hexagonal MoC(10-10)/tetragonal Co2B(101) interface / r2SCAN+rVV10 / work of separation 4.77 J/m² / shortest distance across 1.63 Å / contact potential 0.980 eV
orthorhombic GeS(100)/hexagonal Al5C3N(0001) interface / r2SCAN+rVV10 / work of separation 0.503 J/m² / shortest distance across 2.80 Å / interface dipole 0.117 eV
hexagonal Ti2AlN(0001)/cubic ScSe(100) interface / r2SCAN+rVV10 / work of separation 2.48 J/m² / shortest distance across 2.51 Å / contact potential 1.84 eV
hexagonal Ti2AlN(0001)/tetragonal Zr2Si(101) interface / r2SCAN+rVV10 / work of separation 3.64 J/m² / shortest distance across 2.58 Å / contact potential 1.57 eV
P21/c Pd7Se2(100) on P-62m Pd2Si(11-21) / r2SCAN+rVV10 / work of separation 2.67 J/m² / shortest distance across 2.28 Å / contact potential 0.0773 eV
P212121 BaGeO3(001) on F-43m GaP(110) / r2SCAN+rVV10 / work of separation 0.889 J/m² / shortest distance across 2.00 Å / interface dipole -2.45 eV
cubic Nb(100)/GaSe(0001) [P6_3/mmc] interface, fit 2 / r2SCAN+rVV10 (remark: this method failed a lab check: work of separation) / work of separation 2.09 J/m²
I-4 BPO4(100) on C2/c SrAl4O7(001) / r2SCAN+rVV10 / work of separation 1.61 J/m² / shortest distance across 1.40 Å / interface dipole 2.35 eV
hexagonal InGaO3(10-10)/rhombohedral RbTmS2(0001) interface / r2SCAN+rVV10 / work of separation 0.316 J/m² / shortest distance across 3.04 Å / interface dipole 2.60 eV
bilayer Cu2Cl(OH)3 / r2SCAN+rVV10 / work of separation 0.694 J/m² / shear stiffness 39.9 GPa/nm / gap between the layers' outermost nuclei 1.49 Å
tetragonal MnIr(110)/rhombohedral RbNdO2(10-14) interface / r2SCAN+rVV10 (remark: this method failed a lab check: work of separation) / work of separation 1.43 J/m²
tetragonal InGaP2(001) [zincblende (100)]/cubic Ar(100) interface / r2SCAN+rVV10 / work of separation 0.108 J/m² / shortest distance across 3.64 Å / interface dipole 0.135 eV
hexagonal Mg(10-10)/tetragonal RuO2(110) interface / r2SCAN+rVV10 / work of separation 3.34 J/m² / shortest distance across 1.90 Å / contact potential -1.83 eV
rhombohedral Sb(0001)/orthorhombic GeS(100) interface / r2SCAN+rVV10 (remark: this method failed a lab check: work of separation) / work of separation 0.345 J/m²
tetragonal CuGaS2(101)/monoclinic TiS3(10-1) interface / r2SCAN+rVV10 / work of separation 0.415 J/m² / shortest distance across 2.23 Å / interface dipole 0.266 eV
rhombohedral SrCN2(01-12)/tetragonal PbTiO3(100) interface / r2SCAN+rVV10 / work of separation 1.42 J/m² / shortest distance across 2.11 Å / interface dipole -0.873 eV
tetragonal Ba4As2O(101)/monoclinic ZnSiO3(100) interface, fit 2 / r2SCAN+rVV10 / work of separation 2.09 J/m² / shortest distance across 2.33 Å / interface dipole -0.823 eV
Pnma Sr3GeO(010) on Fm-3m SrO(100) / r2SCAN+rVV10 / work of separation 0.877 J/m² / shortest distance across 2.37 Å / interface dipole 0.942 eV
tetragonal Sn(101)/cubic PrH2(111) interface / r2SCAN+rVV10 / work of separation 1.35 J/m² / shortest distance across 3.18 Å / contact potential 1.22 eV
cubic TiW(100) [bcc (100)]/hexagonal Mg(10-10) interface / r2SCAN+rVV10 / work of separation 2.41 J/m² / shortest distance across 2.83 Å / contact potential 0.267 eV
tetragonal Sr3Ti2O7(001)/orthorhombic BaCl2(001) interface / r2SCAN+rVV10 / work of separation 0.629 J/m² / shortest distance across 2.64 Å / interface dipole -0.764 eV
rhombohedral PdCoO2(0001)/hexagonal Sc2O2S(0001) interface, fit 2 / r2SCAN+rVV10 (remark: this method failed a lab check: work of separation) / work of separation 2.04 J/m²
hexagonal Nd(0001)/rhombohedral RbErO2(0001) interface / r2SCAN+rVV10 (remark: this method failed a lab check: work of separation) / work of separation 0.238 J/m²
orthorhombic NiSb2(010)/tetragonal La2BiO2(101) interface / r2SCAN+rVV10 / work of separation 0.949 J/m² / shortest distance across 2.11 Å / contact potential 2.77 eV